First-principles data

1. Mg₂RhIrO₈ in Cmmm: r2SCAN Mg a-axis RMS displacement at 298 K 0.077 angstrom, Mg rms displacement from equilibrium along b, ⟨u_b²⟩^(1/2), at 298 K 0.074 angstrom, root-mean-square displacement of magnesium along the c axis at 298 K 0.067 angstrom, Rh a-axis RMS displacement at 298 K 0.054 angstrom, Rh rms displacement from equilibrium along b, ⟨u_b²⟩^(1/2), at 298 K 0.058 angstrom, root-mean-square displacement of rhodium along the c axis at 298 K 0.053 angstrom
2. MgSb2F12 in C2: r2SCAN+rVV10 Mg a-axis RMS displacement at 298 K 0.097 angstrom, Mg rms displacement from equilibrium along b, ⟨u_b²⟩^(1/2), at 298 K 0.098 angstrom, root-mean-square displacement of magnesium along the c axis at 298 K 0.097 angstrom, Sb a-axis RMS displacement at 298 K 0.090 angstrom, Sb rms displacement from equilibrium along b, ⟨u_b²⟩^(1/2), at 298 K 0.093 angstrom, root-mean-square displacement of antimony along the c axis at 298 K 0.089 angstrom